{"formula": "CdSrOS", "sg": "P6_3mc", "xc": "DFT (r2SCAN)", "magnetization M [Bohr magnetons per atom]": 0.00}